Computed values

r²SCAN+rVV10//rev-vdW-DF2 gives the reaction (CH3)2NNH2* → N(CH3)2* + NH2* on Ru(0001) precovered with 1.9 (EtCp) per nm² (A = 1.59 nm²) (remark: the same calculation in rev-vdW-DF2 missed its lab check on clean surfaces' barriers; the clean surface's cell may differ in width) a change in apparent activation energy relative to the clean surface, both measured from the gas phase of 0.63 eV.

RPBE//rev-vdW-DF2 predicts that the surface reaction CH₃CH₂OH(ads) + F(ads) → CH₃CH₂O(ads) + HF(ads) on Mo(110) bearing 10.7 preadsorbed F per nm² (A = 1.12 nm²) (remark: the layer has a lower arrangement that the search missed) has a change in apparent activation energy relative to the clean surface, both measured from the gas phase of 0.40 eV.